- ScNbPSe2 (R3m, No. 160): LDA N(E) within ~0.2 eV of E_F 0.426 states/eV per atom